formula & system & theory & remark & E$_{seg}$ relative to a substitutional site in bulk Mo (negative if bound) [eV] \\
\hline
Zr at the Σ13 (431)[$\bar{1}$11] symmetric tilt grain boundary in bcc Mo & solute swapped for a Mo atom 3.5 Å from the plane of the boundary, one per 1.01 nm² of boundary area & r²SCAN & this method missed its lab check & 0.06 \\